Calculated properties

Sc2AsSe, (11-20)-oriented slab, about 10 Å thick ({110} on the underlying cubic axes); r2SCAN; work function 3.32 eV